Task: estimate the ωB97M-V//ωB97X-D3(BJ) result for gaseous Mo(iPrCp)2H2 (name: dihydridobis(isopropylcyclopentadienyl)molybdenum).
Answer: proportion of Mo 4d character in the vertically ionised molecular orbital 80 %, proportion of C 2p character in the vertically ionised molecular orbital 18 % and rms radius of the orbital vacated by ionization without geometry relaxation 1.6 Å

Q: What does r²SCAN molecular dynamics give for one impact of a neutral 35 eV Ar atom on fluorinated m-HfO2(-111) (18.3 F/nm²) (incident along the normal, aimed at a point 0.1 Å from the highest Hf atom, on a line that passes 0.54 Å from F 1.8 Å above the top and 0.10 Å from Hf at the top, slab at 0 K) (remark: not checked against measurements; one trajectory, not a mean)?
A: The number of the slab's bonds left broken (between the atoms that remain, after relaxing) is 5 and the number of new bonds in the slab (between the atoms that remain, after relaxing) is 6.

Q: What does DFT (PBEsol) give for the bcc Mo(110) / AlNi-terminated Cmmm Ni5Al3(001) junction (bottom → top, 14:4 surface cells, ε_max = 2.4%, close-packed rows ∥) (remark: the same calculation in r2SCAN missed its lab check; an idealized interface)?
A: The work of adhesion between bottom Mo and top Ni5Al3 is 4.38 J m⁻².

Q: What does harmonic transition-state theory on RPBE//rev-vdW-DF2 give for dissociation of adsorbed CHC into C2* and H* on Si-terminated C54 TiSi2(111) (remark: the surface itself rearranges)?
A: The log₁₀ of the forward rate constant kf (s⁻¹) at 200 °C is -0.2, the log₁₀ of the forward rate constant kf (s⁻¹) at 300 °C is 2.2, the log₁₀ of the forward rate constant kf (s⁻¹) at 400 °C is 3.9 and the log10 of the reverse reaction rate per site in s⁻¹ at unit coverages and 300 °C is 5.2.

Q: What does PBE0-D3(BJ) on r²SCAN+rVV10 geometries give for the reaction Si-O + H2O → Si-OH + H-O of one molecule with one Si-O bond in SiO2 (amorphous, Si:OH = 6:1, model formula Si36O75H6) (local geometry of one site selected for a low transition state: Si–O 1.64 Å, Si–O–Si 120°, 4 O nearest neighbours at the attacked Si, 2 Si at the leaving O) (remark: the same calculation in r2SCAN+rVV10 missed its lab check on reaction energies; the glass is a bond-switching model)?
A: The ΔE_rxn (vs. free molecule + empty glass, negative = favourable) is -0.44 eV.

Q: What does LAK with a full core hole on r²SCAN geometries give for an O atom (neighbours Ga at 1.82 Å (which has 4 O), Zn at 2.01 Å (4 O), In at 2.08 Å (4 O); 2.77 Å from the defect) at an O vacancy (charge +2; the missing O was bonded to 1 Ga and 3 Zn; nearest metals Ga at 2.1 Å, Zn at 2.2 Å, Zn at 2.3 Å, Zn at 2.7 Å and Zn at 3.2 Å) in amorphous InGaZnO_x (In/Ga/Zn molar ratio 2/1/2) (broadening width 1 eV, energies corrected to reproduce the experimental peak in ZnO) (remark: such values missed their lab check; a learned potential made the glass; includes a lasting rearrangement of the glass)?
A: The X-ray absorption onset E_onset at the O K edge (0.25 Mb criterion) is 531.39 eV, the O K-edge XAS centroid (528–548 eV) is 538.48 eV, the O K-edge XAS peak position (1st of 3 peaks) is 533.1 eV, the O K-edge XAS peak position (peak 2 of 3) is 536.6 eV and the O K-edge photoabsorption peak location (no. 3 of 3) is 543.6 eV.

Task: estimate the HSE06 hybrid DFT result for a vacancy on the indium sublattice in InGaZnO4 in P2/m (ordered cation distribution, stable (not metastable) configuration for each charge state) (remark: the supercell may bias an open shell's anisotropy; not checked against measurements).
Answer: formation energy change ΔE_form at the VBM for defect charge -2 and a -1.5% hydrostatic change in cell volume 29 meV, formation energy change ΔE_form at the VBM for defect charge -2 and a +1.5% hydrostatic change in cell volume -39 meV, change in defect formation energy at +2% biaxial strain in the (001) plane for charge state -2, with the Fermi level at the VBM -136 meV, formation energy change ΔE_form at the VBM for defect charge -2 (uniaxial stress ∥ [100], -1% strain) -15 meV and formation energy change ΔE_form at the VBM for defect charge -2 (uniaxial stress ∥ [100], +1% strain) 3 meV

Q: What does ωB97M-V//PBE0-D3(BJ) give for the gas-phase reaction Al(CH3)BrCl → AlBr + CH3Cl (remark: not checked against measurements)?
A: The ΔrH(298 K) is 283.1 kJ/mol.